DFT results

Compound; Symmetry; Functional; Result
CaNi4Ge2; #136; r2SCAN meta-GGA; "ε_2 at 3 eV excluding the intraband (Drude) term 8.3; ε_2 at 5 eV excluding the intraband (Drude) term 5.5"
Ca4HgCl8; #12; r2SCAN+rVV10; "electron effective mass along b 0.61 m₀; electron effective mass along a direction 3° from [10−1] 3.1 m₀; electron effective mass at 23° from the normal to the ab plane 5.4 m₀"